Computed values

r²SCAN shifted to the HSE06 gap run on monoclinic Ti₃Sr₂O₈ (C2/m, no. 12) finished: refractive index at long wavelengths = 2.04, electronic permittivity = 4.16, refractive index at 589 nm = 2.09, birefringence at long wavelengths = 0.121, birefringence at 589 nm = 0.137, Abbe number = 27
r²SCAN shifted to the HSE06 gap run on beta-GaAgO₂ finished: refractive index at long wavelengths = 2.03, electronic permittivity = 4.13, refractive index at 589 nm = 2.26, birefringence at long wavelengths = 0.018, birefringence at 589 nm = 0.145, onset of direct absorption at 1 per μm = 1.96 eV
r²SCAN shifted to the HSE06 gap run on BaNdCuO2(BO3) (P4bm) finished: refractive index at long wavelengths = 2.03, electronic permittivity = 4.11, refractive index at 589 nm = 2.11, birefringence at long wavelengths = 0.257, birefringence at 589 nm = 0.350, Abbe number = 14
r²SCAN+rVV10 shifted to the HSE06 gap run on orthorhombic HfBi₂S₅ (Cmcm, no. 63) finished: refractive index at long wavelengths = 3.05, electronic permittivity = 9.29, refractive index at 589 nm = 3.70, birefringence at long wavelengths = 0.201, birefringence at 589 nm = 0.564, onset of direct absorption at 1 per μm = 2.23 eV